Calculated properties

NbV3O10 (Pm) by HSE06+D3 => mean interatomic distance between vanadium and its 5 nearest neighbouring atoms 1.822 angstrom, mean interatomic distance between niobium and its 5 nearest neighbouring atoms 1.939 angstrom